Simulation summary

Compound; Space group; Case; Method; Remark; Result
wurtzite beryllium monoxide; P6_3mc, hexagonal; hydrogen in an interstitial position, charge -1, atom: Be with 1 H at 1.43 Å and 4 O at 1.68 to 1.85 Å, 1.4 Å from the defect; r²SCAN; -; "ground-state Bader charge of Be 1.72 e; change in Be Bader charge relative to the perfect crystal 0.00 e"
reaction ring-C6* → chain-C6* on Ni/Si-terminated NiSi(111); -; chain-C6: a chain of bare carbon atoms, ring-C6: a ring of bare carbon atoms; harmonic transition-state theory on rev-vdW-DF2; "this method missed its lab check on barriers; the surface itself rearranges"; "log10 of the forward rate constant in s⁻¹ at 200 °C -8.6; log10 of the forward rate constant in s⁻¹ at 300 °C -4.6; log10 of the forward rate constant in s⁻¹ at 400 °C -1.7; log10(k_−1/s⁻¹), reverse step, T = 300 °C 2.1"
gaseous CH2=NH⁺; -; doublet, cation of: methanimine; ωB97X-D3(BJ); -; "zero-point energy 0.991 eV; smallest harmonic wavenumber 582 cm⁻¹; ω_max (harmonic) 3533 cm⁻¹"
the gas-phase reaction W(NEt2)5 → WH(NEt2)4 + EtN=CHMe; -; -; ωB97M-V//PBE0-D3(BJ); not checked against measurements; "enthalpy of activation, ΔH‡, at T = 298 K for one step 153.8 kJ mol⁻¹; single-step Gibbs free energy barrier at 298 K and 1 bar 154 kJ mol⁻¹; single-step Gibbs free energy barrier at 500 K and 1 bar 153 kJ mol⁻¹; single-step Gibbs free energy barrier at 700 K and 1 bar 153 kJ mol⁻¹"
La-doped tetragonal (P42/nmc) ZrO2 with La on 12.5% of cation sites and compensating vacancies on 3.12% of O sites; -; clamped to the polar phase's (001) plane at 0% biaxial strain, in its own lowest orientation, one quasi-random Zr28La4O62 cell; r²SCAN; "not checked against measurements; the tetragonal cell is distorted, and is tetragonal only on average"; average high-frequency dielectric constant ε∞ 4.93
reaction Co(tmeda)Cl2(g) + 6 SiH3Cl(g) → CoSi2(s) + tmeda(g) + 4 SiCl2(g) + 9 H2(g); -; tmeda: tetramethylethylenediamine; ωB97M-V with measured sublimation enthalpies and rev-vdW-DF2's formation energy of the solid; this method missed its lab check; change in enthalpy on reaction, ΔH, at 298 K 3.61 eV
rutile-type TiO2 with 1 Ge substituted for Ti per 8 formula units; -; (101) film clamped to the lattice of SnO2, space group P1, the ideal rutile cell's axes; LDA; "not checked against measurements; undoped rutile TiO2 comes out much too soft; includes local shifts around the defects"; "average polar displacement of Ti along a 0.061 Å; average b-axis polar displacement of titanium atoms 0.061 Å; average polar displacement of Ti along c 0.046 Å"
Zr2Ni2Sn; P4_2/mnm, tetragonal; r2SCAN structure; PBEsol; -; "ρ₀λ product along a (constant mean free path approximation) 27.8 ×10⁻¹⁶ Ω m²; ρ₀λ product along c (constant mean free path approximation) 17.2 ×10⁻¹⁶ Ω m²; resistivity-mean free path product ρλ in the constant-λ approximation (from the orientationally averaged conductivity) 23.1 ×10⁻¹⁶ Ω m²"
amorphous gallium zinc oxide with an atomic Ga:Zn ratio of 1:2; -; "Zn atom (with a share of the trapped electrons; neighbours O at 1.96 and 2.01 Å; nearest metal Zn at 2.45 Å; 1.54 Å from the defect) at an O vacancy holding one H (charge -1; as H on metal; the missing O was bonded to 1 Ga and 3 Zn; nearest metals Zn at 1.5 Å, Zn at 1.6 Å, Zn at 1.8 Å, Zn at 2.0 Å and Zn at 3.3 Å)"; LAK ΔSCF on r²SCAN geometries; "not checked against measurements; a learned potential made the glass; metals trap two of the electrons, and in HSE06 such forms are almost never as stable as charge +1; without the cell's charged background, about 0.2 eV higher per unit of positive charge"; core-electron binding energy shift ΔCEBE of Zn 2p from the Zn mean in the defect-free film 0.52 eV
non-crystalline InGaZnO4 formed by cooling at 270 kelvin per picosecond; -; "O atom (bonded to 2 In, 1 Ga and 1 Zn; 3.39 Å from the defect) at an O vacancy holding two H (charge 0; as two H on metals; the missing O was bonded to 2 In, 1 Ga and 1 Zn; nearest metals Ga at 1.8 Å, In at 2.2 Å, In at 2.3 Å, Zn at 2.3 Å and In at 3.6 Å)"; r²SCAN; "such values missed their lab check; a learned potential made the glass"; "¹⁷O quadrupole coupling constant (C_Q) 0.76 MHz; ηQ 0.71"
reactant complex of the gas-phase reaction Ru(C2H5)Cp(CO)2 + SiCl(OSiH3)3 → RuCpCl(CO)2 + Si(OSiH3)3(CH2CH3); -; "singlet; second reactant: a molecular model of a chloride; surface modeled: silica"; ωB97X-D3(BJ); -; "length of the Ru–C bond that is cleaved in the reaction 2.13 Å; Mayer bond order (MBO) of the Ru–C bond cleaved during the reaction 0.92; length of the Si–Cl bond that is cleaved in the reaction 2.04 Å; Mayer bond order (MBO) of the Si–Cl bond cleaved during the reaction 1.17; r_Ru–Cl (bond formed during the reaction) 4.81 Å; Mayer bond index of the Ru-Cl bond that the reaction creates 0.00"
copper adatom on the (331) face of fcc copper; -; in a larger cell of 180 sites, ideal cut; PBEsol; the same calculation in r2SCAN missed its lab check; "migration barrier along [-110] 0.36 eV; migration barrier across [-110] 0.88 eV"
initially unpassivated, dimerized germanium (100) in the buckled p(2×2) structure, after adsorbing 1.6 chlorine atoms per nm²; -; 1.28 nm² cell; r²SCAN+rVV10; this method missed its lab check on level shifts; vacuum level offset between the modified and unmodified surfaces (modified minus unmodified), referenced to the bulk-like region of the slab 0.51 eV
rutile TiO2 with 4 Sc for Ti and 4 Sb for Ti in 8 formula units; -; lowest arrangement found, stress-free, space group Cmmm, the ideal rutile cell's axes a ≤ b, single domain at 0 K and fixed strain; r²SCAN+rVV10 with PBEsol's Born charges and ε∞; "this method missed its lab check; undoped rutile TiO2 comes out much too soft"; "lowest principal static dielectric constant 12.9; middle principal value of the diagonalised static permittivity tensor 14.1; max. principal static k-value 14.6"
conversion of the ring species cyclo[CH(CH2CH3)CH2CH2CH2CH2]* to cyclo[C(CH2CH3)CH2CH2CH2CH2]* with release of H* onto Ru(0001); -; -; optB88-vdW//rev-vdW-DF2; the same calculation in rev-vdW-DF2 missed its lab check; "forward barrier Ea,fwd, referenced to the adsorbed reactant 0.98 eV; apparent activation barrier, referenced to the gas-phase reactant 0.03 eV"
Si (elemental silicon); -; complex formed by fluorine in an interstitial position and gold at a substitutional site, charge -1, spin 1/2, about Cs symmetry, nucleus: Si with 3 Si at 2.31 to 2.33 Å and 1 Au at 2.34 Å, 4.03 Å from the atom with the most spin, mean of 2 alike; HSE06; "sensitive to the k-mesh; the isotropic part lacks core polarization"; "eigenvalue of A(²⁹Si) closest to zero 0.04 MHz; ²⁹Si hyperfine parameter A2 (principal values ordered by magnitude) -1.37 MHz; ²⁹Si A-tensor eigenvalue of greatest magnitude -19.5 MHz"
monoclinic hafnium(IV) oxide; P2_1/c, monoclinic; substitutional carbon impurity at the hafnium site, charge -4, C relaxed off the site, like an interstitial beside a vacancy; HSE06; -; "minimum carbon–oxygen separation within the combined coordination environment of C and its starting site 1.44 Å; C–O stretching force constant for the nearest O among the neighbors of C and of its initial site 13.5 eV/Å²; interatomic distance from C to its 2nd nearest O among the neighbours of C and of its original site 1.45 Å; spring constant for stretching between carbon and the 2nd closest oxygen atom adjacent to it or to its initial position 12.4 eV/Å²; minimum carbon–hafnium separation within the combined coordination environment of C and its starting site 2.20 Å; C–Hf stretching force constant for the nearest Hf among the neighbors of C and of its initial site 11.1 eV/Å²"
SiO2 (amorphous, Si-CH3 coverage 4.1 nm⁻²); -; "Cl atom (bonded to Al; one of 3 alike) of intact adsorbed AlCl3, coverage 0.69 per nm²"; HSE06 ΔSCF on r²SCAN+rVV10 geometries; "not checked against measurements; one small patch, and a learned potential made the glass"; Cl 2p3/2 core-level shift (CLS) from the line of Cl bound to Al in gas-phase AlCl3 -2.61 eV
Be-Ti co-doped wurtzite AlN with 16.7% Be and 16.7% Ti on the cation sites; -; stress-free, one quasi-random Al32Be8Ti8N48 cell, single domain; r²SCAN+rVV10; this method missed its lab check; "piezoelectric charge coefficient (d33) 12.5 pm/V; piezoelectric charge coefficient (d31) -4.1 pm/V; piezoelectric charge coefficient (d15) -0.9 pm/V; d33,f of a substrate-clamped film along the c axis 8.63 pm/V"
amorphous indium gallium zinc oxide (In:Ga:Zn = 5:1:3 in atomic ratio) with interstitial hydrogen; -; mean over sites; HSE06; "a learned potential made the glass; not checked against measurements; in r2SCAN it would probably ionise first at some sites; a larger cell would probably lower r2SCAN's barrier at some sites"; lowest barrier for a single H hop between metal atoms, charge state -1 0.78 eV
GaN (gallium mononitride); -; H_i migration, path: the lowest for long-range travel within one plane, charge +1; HSE06; "a rival form or path lies close; not checked against measurements"; "ΔP_min, lowest principal value of the transition-state elastic dipole tensor less the orientational average of the ground-state one (P > 0 for expansion) -11.4 eV; middle principal value of the elastic dipole difference between the transition state and the orientational average of the ground state, positive for expansion -5.0 eV; highest principal value of the activation elastic dipole tensor (saddle point minus orientation-averaged ground state, positive for expansion) -0.2 eV"
aqueous oxidation of the Si-Si bond of SiH2-SiH2 in the ring SiH2(SiH2)4 (a cluster model of amorphous silicon) by HO2⁻; -; 3 further explicit waters, etchant at 1 mol/L, multistep oxidation; r²SCAN-D4/SMD//B3LYP-D4; this method missed its lab check; "Gibbs free energy barrier at 25 °C (largest rise from the reactants or any preceding minimum) 26.5 kJ mol⁻¹; per-bond log10 TST rate (rate in s⁻¹) for 1 M etchant at T = 25 °C 8.1"
H at the coincidence interface of Rh(111) with Ta-terminated WC-type TaN(0001); -; one solute atom per 1.00 nm², matched at 16:13 surface cells, rotated by 13.9°, TaN strained by 1.5% and 1.5%; PBEsol; "the same calculation in r2SCAN missed its lab check; an idealized interface, with no sites tried inside the TaN; the conductor would break within itself first"; solute-induced change in the work of separation per solute atom in the Rice-Wang model, solute on the TaN side after fracture (negative = embrittling) -1.25 eV
N diffusion into the Al-terminated θ-CuAl2(001) surface; -; the most weakly bound atom of an adsorbed layer of 5.5 N atoms/nm² (4 per cell), with the others left on the surface, from its most stable site up to 2.15 Å deep to that 2.15 to 4.3 Å deep; rev-vdW-DF2; "not checked against measurements; a whole plane shifted sideways, so it may depend on the slab's size"; "overall activation barrier Ea (not ZPE-corrected) 0.94 eV; ZPE correction to Ea -0.03 eV; frequency factor at 300 °C 8.1e+12 s⁻¹"